DFT results

r²SCAN+rVV10 gives BaAu2SnBi (space group P21/m) an interband ε2 at 3 eV of 11 and an interband ε2 at 5 eV of 7.3. r²SCAN+rVV10 predicts that Sr2Pd3Bi2 (space group C2/m) has an interband ε2 at 0.5 eV of 38, an interband ε2 at 0.75 eV of 29, an interband ε2 at 1 eV of 26, an interband ε2 at 1.25 eV of 20, an interband ε2 at 1.5 eV of 16 and an interband ε2 at 2 eV of 13.